- BeCdZn2Se4 [Pmm2]: TASK orientationally averaged effective hole mass (harmonic average) 0.377 m_e
- monoclinic K2 Sc1 Te4 Y1 [P2/m, No. 10]: TASK orientationally averaged effective hole mass (harmonic average) 0.391 m_e